Simulation summary

crystal & symmetry & functional & result \\
\hline
K2AgP4O12 & Cc & DFT (r2SCAN) & other spins edge below the valence band top 0.29 eV; other spins edge above the conduction band bottom 3.94 eV \\
Zn$_8$Ga & I4/mmm, #139 & DFT (r2SCAN) & unscreened plasma energy of free electrons 10.76 eV; least unscreened plasma energy over polarisations 10.69 eV; lowest plasmon 12.45 eV; plasmonic quality −ε1/ε2 at 633 nm 6.2; sunlight absorbed by an opaque piece 8 %; daylight through a 10 nm film 23 % \\
InTiI4 & C2/m & r2SCAN+U+rVV10 & nearest neighbours (Ti–I) 2.78 Å; nearest neighbours (In–I) 3.33 Å \\
Rb$_2$Pt(SeO$_3$)$_2$ & C2/m, #12 & hybrid DFT (HSE06) & theoretical band gap 3.6 eV \\